Simulation summary

compound	symmetry	system	theory	remark	result	lab value
Sm2Mn2Fe15	R-3m, #166	-	PBEsol+DMFT at 600 K with a fixed double counting, paramagnetic	4f levels left out; 4f moments left out	DMFT-calculated electronic gap of the paramagnet 0.0 eV; largest instantaneous local magnetic moment along one axis from DMFT 3.52 Bohr magnetons; largest persistent on-site moment along one axis in the paramagnetic DMFT solution 3.28 Bohr magnetons	-
B20 MnSi	P213	double counting: fixed, bands: r2scan, kelvin: 600	r²SCAN+DMFT at 600 K with a fixed double counting, paramagnetic	-	DMFT-calculated electronic gap of the paramagnet 0.0 eV; largest persistent on-site moment along one axis in the paramagnetic DMFT solution 0.64 Bohr magnetons; largest instantaneous local magnetic moment along one axis from DMFT 1.94 Bohr magnetons	MnSi (P213): band gap = 0 eV (a metal, no gap)
MnAu3	P63/mmc	-	r²SCAN+DMFT at 600 K with a fixed double counting, paramagnetic	-	DMFT-calculated electronic gap of the paramagnet 0.0 eV; largest instantaneous local magnetic moment along one axis from DMFT 4.01 Bohr magnetons; largest persistent on-site moment along one axis in the paramagnetic DMFT solution 3.90 Bohr magnetons	-
MnFeB3	Cmcm, #63	-	r²SCAN+DMFT at 600 K with a fixed double counting, paramagnetic	-	DMFT-calculated electronic gap of the paramagnet 0.0 eV; instantaneous local moment (DFT+DMFT) 2.22 Bohr magnetons	-
oP10-chromium tetraboride	-	-	PBEsol+DMFT at 600 K with a fixed double counting, paramagnetic	-	DMFT-calculated electronic gap of the paramagnet 0.0 eV; DMFT mass enhancement 1.14; γ per formula unit (DMFT) 1.2 mJ/(mol K²); instantaneous local moment (DFT+DMFT) 1.78 Bohr magnetons; long-time local moment from DMFT 0.09 Bohr magnetons	-
Cr9FeB6	I4/m	-	r²SCAN+DMFT at 600 K with a fixed double counting, paramagnetic	-	DMFT-calculated electronic gap of the paramagnet 0.0 eV; DMFT mass enhancement 1.36; γ per formula unit (DMFT) 38.6 mJ/(mol K²); largest instantaneous local magnetic moment along one axis from DMFT 1.90 Bohr magnetons; largest persistent on-site moment along one axis in the paramagnetic DMFT solution 0.54 Bohr magnetons	-
Nb2Co	I4/mcm, #140	-	PBEsol+DMFT at 600 K with a fixed double counting, paramagnetic	-	DMFT-calculated electronic gap of the paramagnet 0.0 eV; DMFT mass enhancement 1.14; γ per formula unit (DMFT) 7.0 mJ/(mol K²); largest instantaneous local magnetic moment along one axis from DMFT 1.74 Bohr magnetons; largest persistent on-site moment along one axis in the paramagnetic DMFT solution 0.09 Bohr magnetons	-
Mg2VO4	I41/amd, #141	j: 0.1, double counting: following, bands: pbesol, kelvin: 600	PBEsol+DMFT at 600 K with J = 0.1 eV, paramagnetic	-	DMFT-calculated electronic gap of the paramagnet 1.0 eV; largest persistent on-site moment along one axis in the paramagnetic DMFT solution 0.90 Bohr magnetons; largest instantaneous local magnetic moment along one axis from DMFT 1.45 Bohr magnetons	-